DFT results

Ba4CaTe5 in R-3m; DFT (PBEsol); long-wavelength refractive index n∞ averaged over polarisation directions 2.540
CsNbO3 in P4mm; DFT (PBEsol); long-wavelength refractive index n∞ averaged over polarisation directions 2.079; birefringence Δn (ne − no) -0.299
Sn6SiO8 in F-43m, +3.38% shear strain between [110] and [001]; DFT (PBEsol) (remark: doubtful: the cells may differ in a second way, such as a distortion that only some of them made, so their differences needn't come from the stated change); long-wavelength refractive index n∞ averaged over polarisation directions 2.393
BaKSeI in P4/mmm; DFT (PBEsol); long-wavelength refractive index n∞ averaged over polarisation directions 2.076; birefringence Δn (ne − no) -0.110
CaSrCs2H6 in Fm-3m; DFT (PBEsol); long-wavelength refractive index n∞ averaged over polarisation directions 1.886; birefringence Δn (ne − no) 0.000
AlBiS3 in P2_1/m; DFT (PBEsol); long-wavelength refractive index n∞ averaged over polarisation directions 3.018
Al2S2Se in I4_1md; DFT (PBEsol); long-wavelength refractive index n∞ averaged over polarisation directions 2.216; birefringence Δn (ne − no) -0.057
BiMgS2I in C2/m; r2SCAN meta-GGA; long-wavelength refractive index n∞ averaged over polarisation directions 2.637
LiCsS in P6_3/mmc; DFT (PBEsol); long-wavelength refractive index n∞ averaged over polarisation directions 2.009; birefringence Δn (ne − no) 0.139
ZnBeTe2 in P-4m2, +1.6% uniaxial strain along [110]; DFT (PBEsol); long-wavelength refractive index n∞ averaged over polarisation directions 2.870
LiCsTe in P4/nmm; DFT (PBEsol); long-wavelength refractive index n∞ averaged over polarisation directions 2.205; birefringence Δn (ne − no) -0.112
Sr3BaS4 in P4/mmm; DFT (PBEsol); long-wavelength refractive index n∞ averaged over polarisation directions 2.212; birefringence Δn (ne − no) -0.002